First-principles data

[r2SCAN] NbVN2 [P-62m]: calculated band gap = 0.00 eV
[LDA] GaVCSn [P3m1]: net magnetic moment = 0.06 μB/atom
[PBE] ordered Mg₀.₅Zn₀.₅O [Cm, monoclinic]: density = 4.122 g/cm³, mean distance to the nearest neighbour = 1.990 Å, lattice constant a = 10.46 Å, lattice constant b = 6.582 Å, lattice constant c = 7.725 Å, β of the conventional cell = 132.5 °
[LDA] ordered Ga₀.₅Al₀.₅P [P-4m2, tetragonal]: elastic constant C33 = 136.2 GPa, elastic constant C44 = 63.79 GPa, Poisson's ratio (Hill average) = 0.269, Vickers hardness (empirical estimate) = 7.521 GPa, longitudinal speed of sound in a polycrystal = 6.934 km/s, transverse speed of sound in a polycrystal = 3.898 km/s
[PBEsol] K₃NaCuCl₆ [R-3m, rhombohedral]: density of states within about 0.4 eV of the Fermi level = 0.289 states/eV per atom, largest spin moment on one atom = 0.506 μB
[PET-MAD-S 1.6 (machine-learned potential)] GeBiInSe₄ [I-4m2, tetragonal]: formation energy = -0.31 eV/atom
[r2SCAN] Na₄GeO₃ [Cc, monoclinic]: mean distance from the Ge site to its 3 nearest neighbours = 1.846 Å
[rev-vdW-DF2] InPbS [R-3m, rhombohedral]: density of states within about 0.2 eV of the Fermi level = 0.581 states/eV per atom
[MACE-MPA-0 (machine-learned potential)] In6PAs5 [P3m1]: bulk modulus = 55 GPa
[PBE+SOC] Ti2NbVSi4 [Pmmm], -3% biaxial strain in the (001) plane: density of states within about 0.2 eV of the Fermi level = 0.606 states/eV per atom
[PET-OMAD-S (machine-learned potential)] CdHgSeTe [R3m], -0.5% uniaxial strain along [0001]: energy relative to the unstrained cell = 0.123 meV/atom, uniaxial stress, positive in tension = -0.260 GPa
[SevenNet-l3i5 (machine-learned potential)] ordered Al₀.₂₅In₀.₇₅Bi [P-43m, cubic] (remark: without LO-TO splitting): highest zone-center phonon frequency = 182 cm-1
[revPBE+D3(BJ)] ordered ZnS₀.₅Se₀.₅ [Cm, monoclinic]: volume = 20.7 Å³/atom
[PBEsol] PtNiGeSi [Pm, monoclinic]: density of states within about 0.2 eV of the Fermi level = 0.363 states/eV per atom
[r²SCAN+D4] InAs, uniaxially strained by +1.5% along [111]: energy relative to the unstrained cell = 1.834 meV/atom, uniaxial stress, positive in tension = 1.418 GPa
[HSE06@PBE] In₂Al₂S₅O [C2, monoclinic], uniaxially strained by -1% along [100]: calculated smallest direct gap = 1.714 eV